| Compound | Case | Theory | Remark | Result |
|---|---|---|---|---|
| an extra Rh atom in amorphous Na2Si2O5 | charge +3, Fermi level at mid-gap, mean over cells' lowest sites | r²SCAN+rVV10 on r²SCAN geometries | not checked against measurements; a learned potential made the glass | E_sol (ref. bulk Rh) 4.76 eV; insertion energy relative to an isolated Rh atom -1.02 eV |
| 4H-silicon carbide | B_C–As_Si center, 4H polytype, charge +1, spin 1/2, on the quasi-cubic site of C and the quasi-cubic site of Si, about C1 symmetry, nucleus: Si with 3 C at 1.87 to 1.90 Å and 1 B at 2.00 Å, 2.0 Å from the atom with the most spin | r²SCAN on HSE06 geometries | probably depends on the cell's size | site spin magnetisation (Voronoi-cell integration) 0.054 electrons |
| product complex for the gas-phase ligand-exchange reaction NbF5 + In(CH3)3 → Nb(CH3)F4 + In(CH3)2F | singlet | PW6B95-D3(BJ)//ωB97X-D3(BJ) | not checked against measurements | ΔH(298 K) relative to separated reactants -102.9 kJ/mol |
| zinc-blende indium(III) phosphide | O_P–Be_In center, charge +2, Cs symmetry, local vibrational mode: the 8th highest of 8 found about its light atoms, in a phonon gap | r2SCAN meta-GGA | - | fractional contribution to the mode kinetic energy from a P neighbour 1.60 Å away from the O of the defect 0.23; kinetic energy distribution (KED) fraction for the O atom in the defect 0.19; kinetic energy distribution (KED) fraction for the Be atom in the defect 0.10; squared amplitude of the normalized mass-weighted eigenvector on a nearby In atom (larger value of 2 such atoms) 0.08; normalised kinetic energy distribution (KED) weight of the In atom contributing less to the mode out of 2 nearby 0.07; mode KE fraction on one P at 2.16 Å from defect Be (higher of 2 values) 0.07 |
| a-InGaZnO (In:Ga:Zn = 10:1:1) | In atom (bonded to 6 O; 3.62 Å from the defect) at interstitial H (charge +1; as a hydroxyl; nearest metals Zn at 2.5 Å, In at 2.8 Å, In at 2.9 Å, In at 3.0 Å and In at 3.0 Å) | r2SCAN meta-GGA | not checked against measurements; a learned potential made the glass; the structure isn't a minimum in HSE06; includes a lasting rearrangement of the glass; without the cell's charged background, about 0.2 eV higher per unit of positive charge; with the core hole its sign may differ | In 1s binding energy shift in the initial-state approximation, relative to the In mean in the pristine film -0.14 eV; initial-state chemical shift of the In 1s XPS binding energy from the same atom's defect-free value 0.08 eV |
| the reaction AlH3* + NiCl2* → AlH3Cl* + NiCl* on Al-terminated NiAl(100) | - | r²SCAN+rVV10//rev-vdW-DF2 | this method puts whole depositions too far uphill | surface reaction energy ΔE, each adsorbate in its own cell 0.08 eV |
| gas-phase dissociation La(NH2)(NEtMe)2⁺ → La(NEtMe)2 + NH2⁺ | - | ωB97M-V//ωB97X-D3(BJ) | not checked against measurements | ΔE of dissociation at 0 K 8.75 eV |
| MgCp2 adsorbed on a free monolayer of h-BN | coverage 0.74 per nm², intact | RPBE-D3//r²SCAN+rVV10 | not checked against measurements | energy of adsorption, negative when adsorption is favorable -0.35 eV |
| dissociation of adsorbed MoOCl4 into adsorbed MoOCl3 and Cl on the Mo-covered, Si-terminated Mo3Si(110) surface (17.7 Mo nm⁻²) | 1.35 nm² cell | rev-vdW-DF2 | this method missed its lab check on clean surfaces' barriers; an adsorbed state may be short-lived; it may split as it lands | activation energy from the adsorbed reactant 0.26 eV |
| reaction Ti(Cp)* → Ti* + (Cp)* on Si/Ti-terminated Ti5Si3(0001) | - | r²SCAN+rVV10//rev-vdW-DF2 | this method puts whole depositions too far uphill; run without spin, with rev-vdW-DF2's change with spin added; the program warned about an electronic state | surface reaction energy ΔE, each adsorbate in its own cell 0.65 eV |
| GaN(10-10) with NH2 on all top-layer Ga sites and H on all top-layer N sites, one per site | recoil ejection of Ga(NH2) from the surface, kick along the outward normal to the group Ga(NH2) as a whole, which has 3 Ga-N bonds to the surface and whose Ga lies 2.47 Å below the highest atom, 0.99 nm² cell at 0 K, one trajectory after a recoil of 12.65 eV | r²SCAN molecular dynamics | may be off, as the trajectory didn't conserve energy well | attractive force drawing Ga(NH2) back to the surface after 144.14 fs 0.07 eV/Å; attractive force drawing Ga(NH2) back to the surface after 202.39 fs -0.03 eV/Å; attractive force drawing Ga(NH2) back to the surface after 263.3 fs 0.02 eV/Å |
| bare rutile SnO2(110) | ordered monolayer of the phosphonic acid C12H27O3P (R-PO(OH)2 → RPO3H* + H*, R = dodecyl, H* on a surface anion), 2.33 molecules per nm², 1 per cell | optB88-vdW on rev-vdW-DF2 geometries | this kind of calculation missed its lab check; sensitive to the slab's thickness; such changes were mostly too negative; protons moved, so the layer isn't quite the equation's product | change in work function after coating, taken as the vacuum-level step with band bending neglected -1.24 eV |
| HfO2:Mg (Pca2₁, 6.25% cation-site substitution, 3.12% of O sites vacant for charge balance) | clamped to the polar phase's (111) plane at 0% biaxial strain, in its own lowest orientation, one quasi-random Hf30Mg2O62 cell | r²SCAN+rVV10 | - | volume per cation site 33.08 Å^3; mean of the two in-plane normal stresses (positive in tension) 0.1 GPa |
| the reaction RhCl2* → RhCl* + Cl* on Al/Rh-terminated RhAl(110) precovered with 7.9 CH per nm² | 1.01 nm² cell | rev-vdW-DF2 | this method missed its lab check on clean surfaces' barriers; the barrier may be too high, as the path starts above the reactants' lowest state; the saddle has no imaginary mode on a rigid slab; the surface itself rearranges; the layer rearranges into a higher form than its reference, and a lower one may exist; the search may have missed a lower arrangement of the layer; the barrier may be too low, as DFT didn't follow the whole path | coverage-induced shift of the transition-state energy from its clean-surface value, both relative to the gas phase -0.12 eV |
| TiN(111), with a full layer of O in the places of the next N, and H on one O in three | surface O atom (bonded to 3 Ti, and to Ti of the adsorbate; level with the adsorbate-free surface's top heavy atom; one of 3 alike) beside the adsorbed product of the step O-H* + TiCl4 → O-TiCl3* + HCl, coverage 1.08 per nm² | r²SCAN on r²SCAN+rVV10 geometries | an idealized termination; the product may have lower forms | atoms-in-molecules (AIM) charge on O in the ground state -1.28 e; atoms-in-molecules (AIM) charge on O with the core vacancy present and its charge counted -0.84 e |
| amorphous InZnO_x (In/Zn = 2/1) | Zn atom (bonded to 4 O; 3.78 Å from the defect) (the lower in coupling of 2 such) at an O vacancy (charge +2; the missing O was bonded to 3 In; nearest metals In at 2.0 Å, In at 2.3 Å, Zn at 3.3 Å, In at 3.3 Å and In at 3.6 Å) | r2SCAN meta-GGA | such values missed their lab check; a learned potential made the glass; the structure isn't a minimum in HSE06; includes a lasting rearrangement of the glass | C_Q (e²qQ/h) of ⁶⁷Zn -25.2 MHz; η (EFG) 0.73 |